| Compound | Symmetry | System | Functional | Remark | Result | expt. |
|---|---|---|---|---|---|---|
| indium antimonide (InSb) | - | (110) slab, film thickness 13.9 Å | PET-MAD-S 1.6 (machine-learned potential) | - | surface energy 0.5 J/m2 | - |
| Ti2Sn | P63/mmc | (11-20) surface, 9.4 Å film | DFT-PBEsol | - | density of states within about 0.2 eV of the Fermi level 0.952 states/eV per atom | - |
| SnPbO$_2$ | P4mm, tetragonal | two-dimensional (2D) nanosheet, number of layers: 3 | DFT (LDA) | doubtful | ionization potential 2.5 eV | - |
| aluminum thiophosphate (AlPS$_4$) | I222, orthorhombic | I atom occupying a S lattice site (I$_\text{S}$), I doping level: 4.17% | DFT-HSE06 | doubtful | calculated widest gap near the Fermi level 1.357 eV; net spin moment of the cell 1 μB | - |
| Al$_5$P$_4$As (100) | I-4, tetragonal | film thickness 8.8 Å | DFT-HSE06 | - | ionization potential 5.6 eV | - |
| Th$_2$AsPTe$_2$ | P-4m2, tetragonal | - | r2SCAN+SOC | - | calculated band gap 0.0 eV | - |
| orthorhombic chromium arsenide (010) | - | film thickness 5.4 Å | DFT-PBE | - | magnetic moment 1.4 μB/atom | - |
| Zn$_2$BVAs$_4$ | I-4, tetragonal | - | DFT-PBEsol | - | lowest optical phonon at the zone centre (negative if imaginary) 53.78 cm⁻¹ | - |
| Cr$_2$Nb$_2$CN | P2$_1$/m, monoclinic | neutral Cr vacancy (V$_\text{Cr}$) (next to 1 C), 24 atoms/cell | DFT-r2SCAN | - | density of states within about 0.4 eV of the Fermi level 0.450 states/eV per atom | - |
| ZrHfSrBaO$_6$ | I-4, tetragonal | - | DFT-PBE | - | calculated widest gap near the Fermi level 3.653 eV; calculated gap between filled and empty levels 3.653 eV | - |
| gamma-molybdenum monocarbide | P-6m2, hexagonal | - | DFT-PBEsol | - | lattice constant a 2.890 Å; lattice constant c 2.804 Å; density 8.841 g/cm³; mean distance to the nearest neighbour 2.179 Å; shortest distance between two atoms 2.179 Å | a = 2.898, c = 2.809 Å (γ, hexagonal, possibly oxygen-stabilised), density 8.65 g/cm³ (γ, hexagonal) |
| Cd$_2$Sc$_2$In$_2$O$_7$N | R3m, rhombohedral | pair in the far arrangement | DFT-PBEsol | - | lattice constant a 6.928 Å; lattice constant c 27.77 Å; shortest distance between the two N atoms 4.499 Å | - |
| Sr2SbPSe6 | - | sheet | DFT-PBE | doubtful | ionization potential 6.2 eV | - |
| Pt$_2$GeSi | Pmma, orthorhombic | - | DFT-r2SCAN | - | density of states within about 0.2 eV of the Fermi level 0.169 states/eV per atom | - |
| IrMn$_3$ | P6$_3$/mmc, hexagonal | - | DFT (LDA) | doubtful: the run may have ended in a false, metastable or unconverged electronic or spin state | density of states within about 0.4 eV of the Fermi level 0.980 states/eV per atom | - |
| Al$_4$CuRu (100) | I422, tetragonal | film thickness 6.0 Å | DFT (LDA) | - | surface energy 2.1 J/m2 | - |